[LDA] WMoSi4 (P4/mmm): unit-cell parameter a = 3.182 Å, unit-cell parameter c = 7.778 Å, mass density = 8.268 g/cm^3, mean NN distance = 2.575 Å, shortest interatomic distance = 2.557 Å
[r2SCAN] ordered Ge0.625Si0.375 (#25), Ge-site As (next to 4 Ge), 1 in 20: unit-cell parameter a = 3.935 Å, lattice parameter b = 7.901 Å, unit-cell parameter c = 5.581 Å, average nearest-neighbor distance at the 4-coordinate dopant site = 2.497 Å, ΔV_atom/V_atom = 0.187 %
[r2SCAN] MnAlO3 (#2): unit-cell parameter a = 4.778 Å, lattice parameter b = 4.908 Å, unit-cell parameter c = 5.160 Å
[PBE] Li2CdSnS4 (#31), S-site Cl (site 2 of 3), 1 in 16: unit-cell parameter a = 8.046 Å, lattice parameter b = 7.151 Å, unit-cell parameter c = 6.598 Å, average nearest-neighbor distance at the 4-coordinate dopant site = 2.622 Å, ΔV_atom/V_atom = 1.446 %
[PBE] Ca2P (#166): unit-cell parameter a = 4.217 Å, unit-cell parameter c = 20.33 Å, mass density = 1.768 g/cm^3, mean NN distance = 2.836 Å, shortest interatomic distance = 2.836 Å
[PBE] PtZnSn2 (P-3m1): unit-cell parameter a = 4.392 Å, unit-cell parameter c = 5.232 Å, mass density = 9.460 g/cm^3, mean NN distance = 2.702 Å, shortest interatomic distance = 2.616 Å
[PBEsol] VNbO4 (#51): unit-cell parameter a = 3.894 Å, lattice parameter b = 6.132 Å, unit-cell parameter c = 8.838 Å, mass density = 3.272 g/cm^3, mean NN distance = 1.859 Å, Nb–neighbour distance averaged over the 5 closest atoms = 1.955 Å
[LDA] TaFeP (Pnma): unit-cell parameter a = 6.023 Å, lattice parameter b = 3.537 Å, unit-cell parameter c = 6.822 Å, mass density = 12.24 g/cm^3, mean NN distance = 2.323 Å, shortest interatomic distance = 2.216 Å
[PBEsol] Zn6S4TeSe (#146), Zn-site Ag (next to 3 S and 1 Te), 1 in 12: unit-cell parameter a = 6.802 Å, unit-cell parameter c = 19.10 Å, average nearest-neighbor distance at the 4-coordinate dopant site = 2.532 Å, ΔV_atom/V_atom = 0.797 %
[PBE+D3(BJ)] BiTeCl (#186), Te-site Sb, under +4.5% of biaxial strain in the (0001) plane (on the ordered crystal's own axes), 25% Sb: unit-cell parameter a = 4.435 Å, unit-cell parameter c = 11.51 Å, average nearest-neighbor distance at the 3-coordinate dopant site = 2.972 Å, ΔV_atom/V_atom = -1.103 %
[PBEsol] wurtzite ZnS (P63mc): unit-cell parameter a = 3.781 Å, unit-cell parameter c = 6.206 Å, mass density = 4.212 g/cm^3, mean NN distance = 2.318 Å, shortest interatomic distance = 2.318 Å [lab value: a = 3.811, c = 6.234 Å (wurtzite, from (10-10) surface unit mesh, LEED intensity analysis), density = 4.09 g/cm³ (wurtzite 2H, X-ray density)]
[PBEsol] Hf2CuZnSi4 (#115), Zn-site Al, 1 in 4: unit-cell parameter a = 3.669 Å, unit-cell parameter c = 8.933 Å, average nearest-neighbor distance at the 8-coordinate dopant site = 2.550 Å, ΔV_atom/V_atom = 0.226 %